Simulation summary

According to transition-state theory on ωB97M-V//r2SCAN+rVV10, tris(methylcyclopentadienyl)yttrium adsorbed on a full inhibitor layer of (dimethylamino)trimethylsilane (bound by SiMe3(NMe2) + H* → SiC3H9* + C2H7N; 2.5 per nm²), less one molecule per cell, on amorphous HfO$_{2}$ with 6.7 OH/nm² (at a gas pressure of 10 Pa, in a 1.19 nm² simulation cell) (remark: not checked against measurements; one patch of a glass that a learned potential made; with estimated vibrations) has a log10 of the equilibrium fractional coverage by the intact molecule, ignoring reactions (250 °C) of -2.7.
According to transition-state theory on rev-vdW-DF2//r2SCAN+rVV10, RuO4 adsorbed on a full inhibitor layer of octylphosphonic acid (bound by OctPO3H2 → PC8H18O3* + ½ H2; 5.4 per nm²), less one molecule per cell, on clean Cu(111) surface (at a gas pressure of 10 Pa, in a 1.48 nm² simulation cell) (remark: not checked against measurements; it binds more strongly between the inhibitors; the reference layer relaxed to a lower form; with estimated vibrations) has a log10 of the equilibrium fractional coverage by the intact molecule, ignoring reactions (250 °C) of -7.9.
At the transition-state theory on ωB97M-V//r2SCAN+rVV10 level, the reaction Ru(C5H5)(CO)2* + H2 → RuH(C5H5)(CO)2* + H* (with that H on an atom that held the fragment) on β-Si3N4(0001) with 6.0 OH and 6.0 NH per nm², carrying the product of O-H* + RuCpEt(CO)2 → O-Ru(C5H5)(CO)2* + C2H6 (1.50 nm² cell, gas at 10 Pa) (remark: not checked against measurements; a by-product's leaving isn't counted; a product has no bond to the surface, and might desorb; other bonds change too; the slab has a lower form) shows a log10 of the net rate per site in s⁻¹, ignoring competing reactions (150 °C) of -13.4, a log10 of the net rate per site in s⁻¹, ignoring competing reactions (250 °C) of -10.1, a log10 of the net rate per site in s⁻¹, ignoring competing reactions (350 °C) of -7.9 and a log10 of the net rate per site in s⁻¹, ignoring competing reactions (450 °C) of -6.4.
According to transition-state theory on optB88-vdW//r2SCAN+rVV10, bis(ethylcyclopentadienyl)ruthenium adsorbed on a full inhibitor layer of bis(dimethylamino)dimethylsilane (bound by SiMe2(NMe2)2 → SiC6H17N2* + ½ H2; 0.7 per nm²) on clean Co(0001) surface (in-plane cell area 1.47 nm²) (remark: not checked against measurements; with estimated vibrations) has a Arrhenius activation energy of molecular desorption (250 °C) of 1.07 eV, a log10 of the rate constant of molecular desorption in s⁻¹ (150 °C) of 5.4, a log10 of the rate constant of molecular desorption in s⁻¹ (250 °C) of 7.9 and a log10 of the rate constant of molecular desorption in s⁻¹ (350 °C) of 9.5.
At the optB88-vdW//r2SCAN+rVV10 level, the reaction O-H* + MoCl5 → O-MoCl4* + HCl at a full inhibitor layer of pyridine (bound by pyridine → C5H4N* + H*; 2.0 per nm²) on amorphous MoO$_{3}$ surface bearing 4.1 OH groups per square nanometer, a model of the native oxide on Mo metal (in-plane cell area 1.46 nm²) (remark: not checked against measurements; a structure isn't fully relaxed; its electronic state is in doubt; one patch of a glass that a learned potential made) shows a reaction energy (from the separated reactants to the separated products) of -1.27 eV.
According to transition-state theory on HSE06-D3(BJ)//r2SCAN+rVV10, the reaction [C6H6N]* + HfCl4 → Cl* + [C6H6N]HfCl3 at a full inhibitor layer of aniline (bound by aniline → C6H6N* + H*; 2.7 per nm²), less one molecule per cell, on bare amorphous Al2O3 (1.11 nm² cell, gas at 10 Pa) (remark: not checked against measurements; from a constrained structure, not a true saddle; one patch of a glass that a learned potential made; the products lie above the transition state; with estimated vibrations) has a log10 of the net rate per site in s⁻¹, ignoring competing reactions (150 °C) of -9.1, a log10 of the net rate per site in s⁻¹, ignoring competing reactions (250 °C) of -3.9 and a log10 of the net rate per site in s⁻¹, ignoring competing reactions (350 °C) of -1.0.
According to transition-state theory on optB88-vdW//r2SCAN+rVV10, the reaction [C3H7O]* + MoO2Cl2 → Cl* + [C3H7O]MoO2Cl at a full inhibitor layer of isopropanol (bound by iPrOH → C3H7O* + ½ H2; 5.0 per nm²), less one molecule per cell, on clean TiN(100) (at a gas pressure of 10 Pa, in a 1.78 nm² simulation cell) (remark: not checked against measurements; in the adsorbed product the ligand only bridges to the surface; with estimated vibrations) has a log10 of the reverse rate constant in s⁻¹ (400 °C) of 12.8.
At the optB88-vdW//r2SCAN+rVV10 level, the reaction Ru(acac)3 → C15H20O6Ru* + H* (by C-H scission; Ru(acac)3 = tris(acetylacetonato)ruthenium) at a full inhibitor layer of butanethiol (bound by BuSH → C4H9S* + ½ H2; 5.7 per nm²), less one molecule per cell, on clean Ru(0001) surface (in-plane cell area 1.57 nm²) (remark: not checked against measurements; a product has no bond to the surface, and might desorb) shows a reaction energy (from the separated reactants to the adsorbed products) of -0.47 eV.
According to transition-state theory on optB88-vdW//r2SCAN+rVV10, the reaction O-H* + MoO2Cl2 → O-MoO2Cl* + HCl at a full inhibitor layer of (dimethylamino)dimethyl(octyl)silane (bound by SiMe2(nOct)(NMe2) + H* → SiC10H23* + C2H7N; 2.8 per nm²), less one molecule per cell, on amorphous SiO$_{2}$ with 4.1 OH/nm² (at a gas pressure of 10 Pa, in a 1.45 nm² simulation cell) (remark: not checked against measurements; one patch of a glass that a learned potential made; the reference layer relaxed to a lower form; the slab has a lower form; with estimated vibrations) has a Arrhenius activation energy of the reaction from the adsorbed state (400 °C) of 0.98 eV, a log10 of the rate constant of the reaction from the adsorbed state in s⁻¹ (400 °C) of 5.9, a log10 of the reverse rate constant in s⁻¹ (400 °C) of 11.9 and a log10 of the reaction probability per collision (400 °C) of -6.9.
According to r2SCAN+rVV10, the reaction MoF6 → MoF6* (between the inhibitors) at a full inhibitor layer of ethanol (bound by EtOH → C2H5O* + ½ H2; 6.7 per nm²) on bare W(110) (1.48 nm² cell) (remark: not checked against measurements) has a reaction energy (from the separated reactants to the adsorbed products) of -2.39 eV.
According to rev-vdW-DF2//r2SCAN+rVV10, MoCl5 adsorbed on a full inhibitor layer of butylphosphonic acid (bound by BuPO3H2 → PC4H10O3* + H*; 2.8 per nm²) on Co native oxide surface model: wurtzite CoO(0001), 5.7 OH/nm², all bridging (in-plane cell area 1.40 nm²) (remark: not checked against measurements; this method nearly closes the oxide's gap) has a molecular adsorption energy (negative if bound) of -1.64 eV.
According to transition-state theory on HSE06-D3(BJ)//r2SCAN+rVV10, the reaction O-H* + Ru(EtCp)2 → O-Ru(EtCp)* + EtCpH (Ru(EtCp)2 = bis(ethylcyclopentadienyl)ruthenium) at a full inhibitor layer of aniline (bound by aniline + OH* → C6H6N* + H2O; 3.3 per nm²), less one molecule per cell, on hydroxylated hexagonal La2O3(0001), with 10.0 OH per nm² (1.20 nm² cell, gas at 10 Pa) (remark: not checked against measurements; other bonds change too; the slab has a lower form; the surface has many forms, and lower ones may exist; with estimated vibrations) has a log10 of the net rate per site in s⁻¹, ignoring competing reactions (150 °C) of -24.6, a log10 of the net rate per site in s⁻¹, ignoring competing reactions (250 °C) of -20.2 and a log10 of the net rate per site in s⁻¹, ignoring competing reactions (350 °C) of -17.2.
According to transition-state theory on HSE06-D3(BJ)//r2SCAN+rVV10, the reaction MoOCl4 → MoOCl3* + Cl* (opening one of the surface's Si-Ge bonds) on Si$_{0.5}$Ge$_{0.5}$(100)-(2×1) slab with one H adsorbed on each atom of the surface dimers (at a gas pressure of 10 Pa, in a 1.22 nm² simulation cell) (remark: r2SCAN+rVV10 missed its lab check on sticking probabilities; a lower path may exist; a spin crossing wasn't calculated; a structure isn't fully relaxed; an electron probably moves on adsorption; its electronic state is in doubt; one random arrangement of the alloy; other bonds change too; with estimated vibrations) has a log10 of the rate constant of the reaction from the adsorbed state in s⁻¹ (250 °C) of 4.5.
According to transition-state theory on r2SCAN+rVV10, the reaction C3H9Si* → CH3* + C2H6Si* at a full inhibitor layer of (dimethylamino)trimethylsilane (bound by SiMe3(NMe2) → SiC3H9* + C2H6N*; 1.3 per nm²) on bare C54-TiSi2(001) (1.57 nm² cell) (remark: this method missed its lab check on layers' densities and losses; the slab has a lower form; with estimated vibrations) has a Arrhenius activation energy of the forward reaction (250 °C) of 1.05 eV, a log10 of the prefactor of the forward reaction in s⁻¹ (250 °C) of 13.6, a log10 of the rate constant of the forward reaction in s⁻¹ (250 °C) of 3.4 and a log10 of the forward rate per site in s⁻¹, ignoring the reverse reaction (250 °C) of 3.4.
According to HSE06-D3(BJ)//r2SCAN+rVV10, H2 adsorbed on O-MoOF$_{3}$*-bearing amorphous WO$_{3}$ surface (4.1 OH per nm², representing native WOx) formed by O-H* + MoOF$_{4}$ → O-MoOF$_{3}$* + HF (in-plane cell area 1.46 nm²) (remark: not checked against measurements; one patch of a glass that a learned potential made; the precursor's own reaction is doubtful) has a molecular adsorption energy (negative if bound) of -0.03 eV.
According to rev-vdW-DF2//r2SCAN+rVV10, the reaction hexyne → C6H10* (in which its C bonds to the surface's O; hexyne = 3-hexyne) on disordered RuO$_{2}$/Ru(0001) with 3.8 OH nm⁻², a stand-in for ruthenium's native oxide (in-plane cell area 1.57 nm²) (remark: r2SCAN+rVV10 missed its lab check on barriers; its electronic state is in doubt; one patch of a glass that a learned potential made) has an activation barrier (from the adsorbed state) of 0.80 eV and a transition-state energy (relative to the separated reactants) of -0.21 eV.